We ran PET-MAD-S 1.6 (machine-learned potential) on CdTe$_{3}$Zn$_{2}$ (Cmc2$_{1}$) and found that its lowest zone-centre optic mode frequency (negative when imaginary) is 29.60 cm⁻¹, its isotropic average of the lattice thermal conductivity tensor at 300 K is 6.040 W/mK and its lattice thermal conductivity (κ$_{xx}$ + κ$_{yy}$ + κ$_{zz}$)/3 at 300 K with one isotope per element is 6.178 W/mK.